crystal & symmetry & functional & result \\
\hline
TiOF2 & P4/mmm & r2SCAN+SOC & valence spin splitting 0.00 meV; valence spin splitting coefficient α 0.00 eV Å; conduction spin splitting 0.00 meV; conduction spin splitting coefficient α 0.00 eV Å \\
Li10Zn3Ge4O16 & P1 & r2SCAN+SOC & valence spin splitting 0.00 meV; conduction spin splitting 0.00 meV \\
SrPbSiO₄ & #19 & r2SCAN+SOC & valence spin splitting 1 meV; conduction spin splitting 64 meV \\
SrAlO(BO₃) & #56 & r2SCAN+SOC & valence spin splitting 0.00 meV; valence spin splitting coefficient α 0.00 eV Å; conduction spin splitting 0.00 meV; conduction spin splitting coefficient α 0.00 eV Å \\
CaAs₄ & #92 & r2SCAN+SOC & valence spin splitting 12 meV; valence spin splitting coefficient α 0.10 eV Å; conduction spin splitting 7 meV \\
C₉H₁₄F₆N₃P & #2 & r2SCAN+SOC & valence spin splitting 0.00 meV; valence spin splitting coefficient α 0.00 eV Å; conduction spin splitting 0.00 meV; conduction spin splitting coefficient α 0.00 eV Å \\
C₃H₇CdCl₂NO₂ & #33 & r2SCAN+SOC & valence spin splitting 1 meV; conduction spin splitting 0.00 meV \\
Pb₃(B₃O₇)(NO₃) & #62 & r2SCAN+SOC & valence spin splitting 0.00 meV; valence spin splitting coefficient α 0.00 eV Å; conduction spin splitting 0.00 meV; conduction spin splitting coefficient α 0.00 eV Å \\
Rb3Pb2Br5Cl2 & I4/mmm & r2SCAN+SOC & valence spin splitting 0.00 meV; valence spin splitting coefficient α 0.00 eV Å; conduction spin splitting 0.00 meV; conduction spin splitting coefficient α 0.00 eV Å \\
yttrium fluoride carbonate & #189 & r2SCAN+SOC & valence spin splitting 0.00 meV; conduction spin splitting 0.00 meV \\
Hf(CN2)2 & Pbcn & r2SCAN+SOC & valence spin splitting 0.00 meV; valence spin splitting coefficient α 0.00 eV Å; conduction spin splitting 0.00 meV; conduction spin splitting coefficient α 0.00 eV Å \\
germanous oxide & #19 & r2SCAN+SOC & valence spin splitting 2 meV; conduction spin splitting 0.00 meV \\
Sr₅PbSe₆ & #12 & r2SCAN+SOC & valence spin splitting 0.00 meV; valence spin splitting coefficient α 0.00 eV Å; conduction spin splitting 0.00 meV; conduction spin splitting coefficient α 0.00 eV Å \\
SrTi₄(AsO₄)₆ & #148 & r2SCAN+SOC & valence spin splitting 0.00 meV; valence spin splitting coefficient α 0.00 eV Å; conduction spin splitting 0.00 meV; conduction spin splitting coefficient α 0.00 eV Å \\
CsMg₄P₃ & #123 & r2SCAN+SOC & valence spin splitting 0.00 meV; valence spin splitting coefficient α 0.00 eV Å; conduction spin splitting 0.00 meV; conduction spin splitting coefficient α 0.00 eV Å \\
YTiSbO₆ & #163 & r2SCAN+SOC & valence spin splitting 0.00 meV; valence spin splitting coefficient α 0.00 eV Å; conduction spin splitting 0.00 meV; conduction spin splitting coefficient α 0.00 eV Å \\